First-principles data

amorphous InGaZnO4 (cooled at 3 K/ps), Zn atom (bonded to 4 O; 3.74 Å from the defect) at an O vacancy holding two H (charge +2; as one H on metal and a hydroxyl; the missing O was bonded to 2 In, 1 Ga and 1 Zn; nearest metals Ga at 1.9 Å, Zn at 2.1 Å, In at 2.3 Å, In at 2.5 Å and Zn at 3.3 Å)
functional: HSE06 on r2SCAN geometries
remark: such values missed their lab check; a learned potential made the glass
quadrupole coupling C_Q of ⁶⁷Zn: -11.9 MHz